Within AM05, orthorhombic Al2ZrSi (space group Cmcm) is found to have a density of states within about 0.2 eV of the Fermi level of 0.286 states/eV per atom.

Within DFT-LDA, monoclinic Tl2CaBr4 (space group C2/m) (remark: doubtful: it relaxed to a cell whose proportions differ from the given one's by over 8%) is found to have a hole mass (harmonic mean over directions) of 1.023 m_e.

MgCu2SiSeTe3 (space group Cm) (+2.25% biaxial strain in the (001) plane) was studied in r2SCAN meta-GGA, where its calculated smallest direct gap equals 0.974 eV.

trigonal AlGa2P2As (space group P-3m1) was studied in PET-OMAD-S (machine-learned potential), where its formation energy equals -0.15 eV per atom.

Within BEEF-vdW, PbSnTe2 (space group R-3m) is found to have a formation energy of -0.36 eV per atom.

Within BEEF-vdW, monoclinic TaSn2Se4Te2 (space group C2/m) is found to have a volume of 30.5 Å³ per atom.

tetragonal AgRuLa2C (space group P4/mmm) was studied in DFT-LDA, where its density of states within about 0.2 eV of the Fermi level equals 0.541 states/eV per atom.

trigonal Ti2HfBa3O9 (space group P-3m1) was studied in r2SCAN meta-GGA, where its mean electron effective mass equals 0.70 electron masses.

orthorhombic Si4C3Ge (space group Pmm2) was studied in LAK, where its density of states within about 0.2 eV of the Fermi level equals 0.092 states/eV per atom.

NbPdGa (space group P-6m2) was studied in SG4, where its calculated band gap equals 0.00 eV.

AlB2-type Ga2Ba was studied in DFT (PBEsol), where its resistivity at 300 K equals 117.1 μΩ cm.

Within r2SCAN meta-GGA, B4 ZnO ((10-10)-plane biaxial strain: -2%) is found to have a calculated band gap of 1.24 eV. Measurements on unstrained ZnO (P63mc) find a band gap of 3.4 eV (0 K).

Within r2SCAN meta-GGA, tetragonal AlTlLi2Se4 (space group I-4) ((001)-plane biaxial strain: -1%) is found to have a static dielectric constant of 9.7.

Within PET-OMat-S (machine-learned potential), MgScCu4 (space group F-43m) is found to have a shear modulus (Hill average) of 43.78 GPa, a Young's modulus (Hill average) of 114.1 GPa, an elastic constant C11 of 143.8 GPa, an elastic constant C12 of 73.18 GPa, an elastic constant C44 of 50.57 GPa and a Poisson's ratio (Hill average) of 0.303.

Within SCAN+rVV10, monoclinic C3BrN (space group P21/m) (at 3 GPa) is found to have a volume of 15.3 Å³ per atom.

hexagonal V2CGe (space group P63/mmc) (at 3 GPa) was studied in revTPSS, where its volume equals 11.4 Å³ per atom.

Within PET-OMat-S (machine-learned potential), tetragonal ZnSrCaN2 (space group I4mm) is found to have a volume of 18.0 Å³ per atom.

Within DFT (PBEsol), LaGa2Si2 (space group P-3m1) is found to have a resistivity times mean free path, ρλ (along c) of 31.05 10⁻¹⁶ Ω m².

orthorhombic AlGaInAs3 (space group C2221) was studied in DFT (PBEsol), where its volume equals 24.4 Å³ per atom.

Within HSE06 hybrid DFT, L12 SnPt3 ((111)-plane biaxial strain: +1%) is found to have a calculated band gap of 0.00 eV.

trigonal Al2CuNiCo (space group P3m1) (+1.5% shear, axes [0001] and [1-100]) was studied in HSE06 hybrid DFT (remark: without LO-TO splitting), where its highest zone-center phonon frequency equals 393 cm⁻¹.

Within SevenNet-l3i5 (machine-learned potential), monoclinic MgCdAsO4F (space group C2/c) is found to have a volume of 12.6 Å³ per atom.

Within WC, orthorhombic CrB is found to have a density of states within about 0.2 eV of the Fermi level of 0.672 states/eV per atom and a mean Fermi velocity of 3.389 10⁵ m/s.

Within r2SCAN meta-GGA, rhombohedral TaLaBa2O6 (space group R-3) (remark: without LO-TO splitting) is found to have a highest zone-center phonon frequency of 785 cm⁻¹.